First-principles data

When a neutral La interstitial in hexagonal La2O3 (space group P-3m1) (30-atom cell, O-rich) is calculated with r2SCAN meta-GGA, the defect formation enthalpy ΔH$_{f}$ is 14.42 eV.
When a neutral magnesium-site vacancy in MgSc$_{2}$S$_{4}$ (magnesium scandium sulfide) (space group Fd$\bar{3}$m) (28-atom cell, from the pure elements) is calculated with DFT (PBEsol), the defect formation enthalpy ΔH$_{f}$ is 5.27 eV.
We ran PET-MAD-S 1.6 (machine-learned potential) on a neutral aluminum-site vacancy in HfNbAlC (space group P$\bar{3}$m1) (32-atom cell, from the pure elements) and found that its defect formation enthalpy ΔH$_{f}$ is 3.00 eV.
When a neutral Si-on-Sn antisite (site 2 of 2) in GeSn3Si2N8 (space group C2) (28-atom cell, from the pure elements) is calculated with DFT (PBEsol) (remark: doubtful), the defect formation enthalpy ΔH$_{f}$ is -3.33 eV.
When a neutral arsenic-on-phosphorus antisite defect in Ga$_{4}$PAs$_{3}$ (space group Pmm2) (32-atom cell, from the pure elements) is calculated with DFT (PBEsol) (remark: doubtful), the defect formation enthalpy ΔH$_{f}$ is 0.16 eV.
When a neutral phosphorus-site vacancy in B$_{4}$SbP$_{3}$ (space group P$\bar{4}$3m) (32-atom cell, from the pure elements) is calculated with PET-OMat-S (machine-learned potential), the defect formation enthalpy ΔH$_{f}$ is 5.19 eV.
We ran DFT (PBE) on a neutral carbon-site vacancy in Ge$_{3}$Si$_{2}$C (space group P3m1) (24-atom cell, from the pure elements) and found that its defect formation enthalpy ΔH$_{f}$ is -1.71 eV.
When a neutral germanium-on-zinc antisite defect in chalcopyrite ZGP (space group I$\bar{4}$2d) (32-atom cell, from the pure elements) is calculated with PET-OMat-S (machine-learned potential), the defect formation enthalpy ΔH$_{f}$ is 1.64 eV.
We ran SevenNet-0 (machine-learned potential) on a neutral antimony-site vacancy in Ga$_{2}$PSb (space group P$\bar{4}$m2) (32-atom cell, from the pure elements) and found that its defect formation enthalpy ΔH$_{f}$ is 1.09 eV.
When a neutral P interstitial in InAlP2 (space group P-4m2) (32-atom cell, from the pure elements) is calculated with DFT (PBE), the defect formation enthalpy ΔH$_{f}$ is 3.23 eV.
We ran DFT (PBE) on a neutral chromium-site vacancy in WMo$_{2}$CrN$_{4}$ (space group P3m1) (32-atom cell, from the pure elements) (remark: doubtful) and found that its defect formation enthalpy ΔH$_{f}$ is 1.14 eV.
When a neutral indium-on-phosphorus antisite defect in rocksalt indium(III) phosphide (space group Fm$\bar{3}$m) (32-atom cell, In-rich) is calculated with DFT (PBEsol), the defect formation enthalpy ΔH$_{f}$ is 0.22 eV.
When a neutral silicon-site vacancy (6-fold site) in Ge$_{3}$Si$_{3}$N$_{8}$ (space group R$\bar{3}$m) (28-atom cell, from the pure elements) is calculated with DFT-LDA (remark: doubtful: it includes the strain energy of another functional's geometry), the defect formation enthalpy ΔH$_{f}$ is 10.13 eV.
We ran DFT (PBE) on a neutral H interstitial in MoN (space group P63/mmc) (32-atom cell, Mo-rich) and found that its defect formation enthalpy ΔH$_{f}$ is 1.76 eV.
We ran MACE-MPA-0 (machine-learned potential) on a neutral oxygen-site vacancy (site 3 of 4) in ZrSi$_{3}$O$_{8}$ (space group P3) (36-atom cell, from the pure elements) and found that its defect formation enthalpy ΔH$_{f}$ is 5.57 eV.
When a neutral Hf vacancy (VHf) in a sheet of TaHfS2Te2 (36-atom cell, from the pure elements) is calculated with DFT (PBEsol), the defect formation enthalpy ΔH$_{f}$ is 3.63 eV.
We ran DFT (PBEsol) on a neutral Ni-on-Si antisite in HfCoNiSi2 (space group I-4m2) (25-atom cell, from the pure elements) and found that its defect formation enthalpy ΔH$_{f}$ is 1.44 eV.
When a neutral germanium-on-silicon antisite defect (next to 4 Si) in GeSi$_{2}$ (space group I$\bar{4}$m2) (30-atom cell, Si-rich) is calculated with rev-vdW-DF2 (remark: doubtful: it includes the strain energy of another functional's geometry), the defect formation enthalpy ΔH$_{f}$ is -0.05 eV.
When a neutral titanium-on-hafnium antisite defect in HfTi$_{4}$N$_{5}$ (space group R$\bar{3}$m) (40-atom cell, from the pure elements) is calculated with PET-OMAD-S (machine-learned potential), the defect formation enthalpy ΔH$_{f}$ is -0.20 eV.
When a neutral selenium-site vacancy (site 1 of 3) in Mo$_{4}$S$_{5}$Se$_{3}$ (space group P3m1) (36-atom cell, from the pure elements) is calculated with SevenNet-0 (machine-learned potential) (remark: doubtful: it includes the strain energy of another functional's geometry), the defect formation enthalpy ΔH$_{f}$ is 2.15 eV.
We ran r2SCAN meta-GGA on a neutral indium-on-gallium antisite defect in CuAu-type InGaAs$_{2}$ (32-atom cell, from the pure elements) and found that its defect formation enthalpy ΔH$_{f}$ is 0.08 eV.
When a neutral tantalum-site vacancy in ZrTa$_{2}$C$_{3}$ (space group P$\bar{3}$m1) (24-atom cell, from the pure elements) is calculated with DFT (PBE), the defect formation enthalpy ΔH$_{f}$ is 5.52 eV.
When a neutral arsenic-site vacancy (site 2 of 2) in In$_{3}$PAs$_{2}$ (space group P3m1) (24-atom cell, from the pure elements) is calculated with DFT (PBEsol) (remark: doubtful), the defect formation enthalpy ΔH$_{f}$ is 2.34 eV.
When a neutral nitrogen-site vacancy in NaNCO (space group R3m) (52-atom cell, from the pure elements) is calculated with MACE-MPA-0 (machine-learned potential), the defect formation enthalpy ΔH$_{f}$ is 2.11 eV.